Simulation summary

Formula & Symmetry & Functional & Remark & Formation energy [eV per atom] \\
\hline
VNbTa₃ & No. 12 & r2SCAN & - & 0.0 \\
V4Pt5Pd & P4/mmm & MACE-MPA-0 (machine-learned potential) & - & -0.5 \\
Ag₈Ca₃Sr & No. 5 & optPBE-vdW & doubtful: it includes the strain energy of another functional's geometry & -0.3 \\
AlZnV₂Ti₂C₂ & No. 44 & MACE-MPA-0 (machine-learned potential) & - & -0.6 \\
In₃NiPd & No. 164 & HSE06 & doubtful: it includes the strain energy of another functional's geometry & -0.4 \\
ReMoS₄ & No. 7 & TM & doubtful: it includes the strain energy of another functional's geometry & -0.7 \\
BiNa₂Cs & No. 59 & r²SCAN+SOC & - & -0.5 \\
RbLiH2Br4 & I222 & PBEsol+D3 & - & -1.3 \\
Cu₆TaTi₂ & No. 191 & PBEsol & - & -0.1 \\
ScGe₃ & No. 63 & r²SCAN+SOC & doubtful: it includes the strain energy of another functional's geometry & -0.4 \\
Pb₂SrO₂Cl₂ & No. 12 & LDA & doubtful: it includes the strain energy of another functional's geometry & -1.9 \\
CuNi₂S₆ & No. 12 & r²SCAN+rVV10 & doubtful: it includes the strain energy of another functional's geometry & -0.3 \\
AuPdCa₂ & No. 11 & MS0 & doubtful: it includes the strain energy of another functional's geometry & -0.7 \\
Bi₂As₂Se₃O₄ & No. 38 & r²SCAN+rVV10 & doubtful: it includes the strain energy of another functional's geometry & -0.7 \\
Al2MnWO8 & Cmmm & AM05 & doubtful: it includes the strain energy of another functional's geometry & -2.3 \\
ZnYMg & No. 189 & PBEsol & - & -0.3 \\